Computed values

When Zn at the bcc W Σ5 (210)[001] symmetric tilt GB (substituted for W where the boundary is most open, one solute atom per 0.90 nm² of grain boundary) is calculated with r²SCAN (remark: this method missed its lab check), the segregation energy from a substitutional site in bulk W (negative if bound) is -0.46 eV.